{"formula": "trigonal Ga2AlAs2Sb", "sg": "#156", "case": "Te substitutional on As (TeAs) (next to 3 Al and 1 Ga), sublattice concentration 1/8", "xc": "revPBE", "remark": "doubtful: it includes the strain energy of another functional's geometry", "substitution energy E_sub [eV]": 0.64}